formula & case & theory & remark & adsorption energy (negative if bound) [eV] \\
\hline
SiH3(NMe2) adsorbed on β-Si3N4(0001) with 6.0 Si-H and 6.0 NH per nm² & coverage 0.67 per nm², intact & HSE06-D3//r2SCAN+rVV10 & not checked against measurements & -0.60 \\
(CH3)2NNH2 adsorbed on Mo(110) precovered with 2.3 acac per nm² & 1.75 nm² cell, acac: acetylacetonate & RPBE//rev-vdW-DF2 & the same calculation in rev-vdW-DF2 missed its lab check on clean surfaces; the layer has a lower arrangement that the search missed & 0.62 \\